In-doped puckered GeS monolayer, In on the Ge sublattice, free-standing by dielectric-dependent range-separated hybrid r2SCAN -> highest stable charge 1 e, lowest stable charge -1 e
zinc-blende GaP (F-43m), Na on Ga's site by r2SCAN with HSE06 band edges -> highest stable charge 0.00 e, lowest stable charge -2 e
GaAl7N8 (Cm), H on N's site, an ordered alloy, on the 4b site with 3 Al + 1 Ga neighbours at a mean 1.90 Å by DD-RSH-CAM -> highest stable charge 2 e, lowest stable charge -2 e
ordered Hf0.5Zr0.5O2 (P-1), B_Zr, an ordered alloy by DD-RSH-CAM (remark: this method missed its lab check) -> highest stable charge 3 e, lowest stable charge -1 e